* Ca1 Pd2 Y1 (P4/mmm, no. 123): r²SCAN reflectance (λ = 450 nm) 40 %, reflectance (λ = 550 nm) 59 %, reflectance (λ = 633 nm) 69 %, reflectance (λ = 650 nm) 70 %
* Cu3 Ga8 Lu3 (Immm, no. 71): r²SCAN reflectance (λ = 450 nm) 59 %, reflectance (λ = 550 nm) 60 %, reflectance (λ = 633 nm) 60 %, reflectance (λ = 650 nm) 60 %
* Ga8 Pd3 Y3 (C2/m, no. 12): r²SCAN reflectance (λ = 450 nm) 53 %, reflectance (λ = 550 nm) 57 %, reflectance (λ = 633 nm) 60 %, reflectance (λ = 650 nm) 61 %
* TiRhPtSn (I-4m2): r²SCAN reflectance (λ = 450 nm) 51 %, reflectance (λ = 550 nm) 54 %, reflectance (λ = 633 nm) 50 %, reflectance (λ = 650 nm) 49 %
* Au1 Mg3 Y3 Zn2 (P-62m, no. 189): r²SCAN reflectance (λ = 450 nm) 52 %, reflectance (λ = 550 nm) 69 %, reflectance (λ = 633 nm) 66 %, reflectance (λ = 650 nm) 66 %
* Y2MgNi4Sn3 (P-4m2): r²SCAN reflectance (λ = 450 nm) 38 %, reflectance (λ = 550 nm) 44 %, reflectance (λ = 633 nm) 55 %, reflectance (λ = 650 nm) 57 %
* CaTiIr2Ge (I-4m2): r²SCAN reflectance (λ = 450 nm) 53 %, reflectance (λ = 550 nm) 48 %, reflectance (λ = 633 nm) 41 %, reflectance (λ = 650 nm) 39 %
* Ni12GaB5 (Immm): r²SCAN reflectance (λ = 450 nm) 57 %, reflectance (λ = 550 nm) 60 %, reflectance (λ = 633 nm) 61 %, reflectance (λ = 650 nm) 61 %